DFT results

Heusler FeCo2Ga (at 4.5 GPa) was studied in LDA, where its density of states within about 0.2 eV of the Fermi level equals 0.514 states/eV per atom, its mean Fermi velocity equals 3.748 10⁵ m/s, its spin polarisation near the Fermi level equals -13.95 % and its largest spin moment on one atom equals 2.570 μB.

CrAg5P in P4/mmm, no. 123 (on the lattice of CrPd5P) was studied in OFR2, where its density of states within about 0.2 eV of the Fermi level equals 0.424 states/eV per atom, its spin polarisation near the Fermi level equals 19.57 % and its largest spin moment on one atom equals 3.858 μB.

Ni3In2Bi in P6/mmm, no. 191 (+2.25% biaxial strain in the (0001) plane) was studied in MACE-MPA-0 (machine-learned potential), where its energy relative to the unstrained cell equals 8.434 meV/atom and its mean in-plane stress, positive in tension equals 3.122 GPa.

Within PBEsol, V4Mo3Ru in P4/mmm is found to have a density of states within about 0.2 eV of the Fermi level of 0.628 states/eV per atom.

Within PBEsol, SrBaZrVO6 in F-43m, no. 216 is found to have a density of states within about 0.2 eV of the Fermi level of 0.327 states/eV per atom, a spin polarisation near the Fermi level of 87.53 % and a largest spin moment on one atom of 0.712 μB.

Within r2SCAN, La2MnCuSi4 in Amm2, no. 38 is found to have a net moment of 0.42 μB per atom.

Within HISS, ZrNb in Pmm2 (on the lattice of TaNb) is found to have a density of states within about 0.2 eV of the Fermi level of 1.163 states/eV per atom.

TaWMo2S8 in Cm, no. 8 (-3.6% biaxial strain in the (100) plane) was studied in r2SCAN+D3(BJ), where its density of states within about 0.4 eV of the Fermi level equals 0.281 states/eV per atom, its energy relative to the unstrained cell equals 45.67 meV/atom and its mean in-plane stress, positive in tension equals -11.71 GPa.

Within r2SCAN+rVV10, CuSn in I4/mmm, no. 139 is found to have a density of states within about 0.2 eV of the Fermi level of 0.326 states/eV per atom and a mean Fermi velocity of 10.86 10⁵ m/s.

In5BP6 in C2/m, no. 12 (at 20 GPa) was studied in AM05, where its calculated band gap equals 0.00 eV.

Within MGGAC, Au2MoO4 in Fd-3m, no. 227 is found to have a calculated smallest direct gap of 1.091 eV.

Within LDA, In3Ga4AlSb8 in Pm is found to have a volume of 30.0 Å³ per atom.

C8H10N14O4 in P-1 (-1% biaxial strain in the (001) plane) was studied in r2SCAN+D4 (remark: doubtful), where its mean electron mass equals 4.89 electron masses.

Within MS-B86bl, Ta2Pd4Au3 in C2/m is found to have an energy of formation of -0.40 eV per atom.

Within r2SCAN+rVV10, La4SnPbO10 in P2/m, no. 10 (+1.5% uniaxial strain along [010]) is found to have a hole mass (harmonic mean over directions) of 1.852 m_e, an energy relative to the unstrained cell of 2.190 meV/atom and a uniaxial stress, positive in tension of 3.400 GPa.

V3Si5Ge in C2 was studied in PET-MAD-S 1.6 (machine-learned potential), where its bulk modulus equals 169 GPa.